According to rev-vdW-DF2, an isolated sheet of boron nitride [P6̄m2] (3 layers) has a conduction-band effective mass of 0.52 m_e. According to PBEsol, Ga₂AlInAs₂BiSb [Pm] has a theoretical energy gap of 0.00 eV. At the LDA level, a sheet of Ta3BrCl7 (remark: doubtful: the average over energy may be far from the value at the Fermi level itself, and can even change the other way) shows a near-Fermi-level density of states (DOS, window half-width ≈ 0.4 eV) of 0.247 states/eV per atom. At the PBEsol level, Ga₂In₂P₃As [Pmm2] shows a theoretical largest energy gap near the Fermi level of 0.531 eV and a theoretical gap between the highest occupied and lowest unoccupied levels of 0.531 eV. According to PBE, a (100)-oriented surface of TaTiSi₂ [Immm] (3.6 Å film) has a surface energy of 2.03 J m⁻². According to BLYP, a (110)-oriented surface of Al₅Cu₃Ru₂ [C2/m] (15.9 Å film) (remark: doubtful: it includes the strain energy of another functional's geometry) has a surface energy of 1.21 J m⁻². According to PET-OMAD-S (machine-learned potential), NbLi₃Te₂S₂ [Cmm2] has a mean atomic volume of 30.5 Å3/atom. At the PET-MAD-S 1.6 (machine-learned potential) level, a neutral Y vacancy (VY) in NbYSi₄ [Amm2] (30-atom cell, from the pure elements) shows a ΔEf of 3.81 eV. According to PBEsol, PtNiAs₄ [P2₁/c] has a Pt–neighbour distance averaged over the 6 closest atoms of 2.485 Å and a Ni–neighbour distance averaged over the 6 closest atoms of 2.387 Å. According to PBEsol, a (100)-oriented surface of Zr₂CN [P4/nmm] (8.2 Å film) has a surface energy of 3.24 J m⁻². At the HSE06@PBE level, Al2In3GaN6 [Cm] shows a theoretical energy gap of 2.21 eV. According to PBE, the (111) surface of Ti [Fm-3m] (4.7 Å film) has a vacuum work function of 4.30 eV. Measurements on Ti (P63/mmc) find a work function of 4.16 eV (thermionic). According to PBEsol, the (001) surface of WMo2 [Cmcm] (6.7 Å film) (remark: doubtful) has a near-Fermi-level density of states (DOS, window half-width ≈ 0.2 eV) of 0.893 states/eV per atom. According to MACE-MPA-0 (machine-learned potential), GaSc₂InO₆ [R3] has a mean atomic volume of 11.8 Å3/atom. According to PET-OMAD-S (machine-learned potential), a (112̄0)-oriented surface of trigonal dititanium carbide [R3̄m] (6.1 Å film) has a surface energy of 2.91 J m⁻². At the r2SCAN level, a N-on-O substitution (NO) in ReCrO₄ [P4̄3m] (3.12% N) shows a net magnetic moment of the simulation cell (spin only) of 39 Bohr magnetons and a largest local magnetic moment (spin contribution) of 3.220 Bohr magnetons. According to PBEsol, a (010)-oriented surface of Sn₂Pb₃S₅ [C2/m] (8.4 Å film) has an electron affinity of 3.48 eV. According to LAK, a neutral Sb vacancy (VSb) in Al₃As₂Sb [Imm2] (30-atom cell, from the pure elements) (remark: doubtful: it includes the strain energy of another functional's geometry) has a ΔEf of 3.25 eV. At the PBEsol level, the (11-20) surface of Ge2TeSe [R3m] (6.1 Å film) shows an electron affinity of 4.34 eV. According to HSE06, ordered Sn₀.₅Ge₀.₅Te [Cm] has a theoretical energy gap of 0.45 eV. At the HSE06@PBE level, an isolated sheet of BiSbTe₃ [P2/m] (2 layers) shows a theoretical smallest valence-to-conduction band gap at the same k-point of 0.846 eV. According to AM05, Si₄CSn₃ [Pm] has a theoretical energy gap of 0.00 eV. At the LDA level, a sheet of Al8Te4SeS3 (remark: doubtful) shows an ionization potential (IP) of 5.32 eV. At the AM05 level, a neutral W vacancy (VW) (site 2 of 2) in ordered W₀.₇₅Mo₀.₂₅Si₂ [P2/m] (24-atom cell, from the pure elements) (remark: doubtful: it includes the strain energy of another functional's geometry) shows a ΔEf of 3.55 eV. At the r2SCAN level, Na2PdI2Br4 [I4/mmm] shows a conduction-band effective mass of 0.12 m_e. According to LDA, an isolated sheet of ZnSnS₂ [R3m] (4 layers) (remark: doubtful: the gap is so narrow that the bands may be inverted) has a conduction-band effective mass of 0.52 m_e. According to r2SCAN, a neutral C vacancy (VC) (next to 2 Hf, 1 Nb and 3 Ti) in Ti₃NbHf₂C₆ [C2/m] (24-atom cell, from the pure elements) (remark: doubtful: it includes the strain energy of another functional's geometry) has a ΔEf of 1.48 eV. At the MEAM (force field) level, NiCu₃ [Pm3̄m] shows an alloy formation energy referenced to the Fm3̄m phases of nickel and copper of 30.37 meV atom⁻¹. At the PBEsol level, a (100)-oriented surface of Ga₂InN₃ [Cmc2₁] (9.9 Å film) shows an electron affinity of 4.88 eV. According to PBEsol, a Zr-on-La substitution (ZrLa) in lanthanum hexaboride [Pm3̄m] (1 in 8) has a substitution energy E_sub of 3.37 eV. According to PBE, a neutral Se-on-Sn antisite in PbSnSSe [R3m] (28-atom cell) has a theoretical largest energy gap near the Fermi level of 0.215 eV and a theoretical gap between the highest occupied and lowest unoccupied levels of 0.215 eV. At the PBEsol level, PdCo [P6̄m2] shows a mean atomic volume of 12.8 Å3/atom.